| Formula | Symmetry | Case | Functional | Remark | Formation enthalpy [eV] |
|---|---|---|---|---|---|
| InNiRbCl6 | #149 | neutral Cl interstitial, 27-atom cell, from the pure elements | r2SCAN+rVV10 | doubtful: it includes the strain energy of another functional's geometry | 0.78 |